First-principles data

## SnGe2Te2Se (P1, no. 1)
PBEsol results
ΔE_mix vs. Cm SnGe2Te3 and Cm SnGe2Se3: 8.644 meV per atom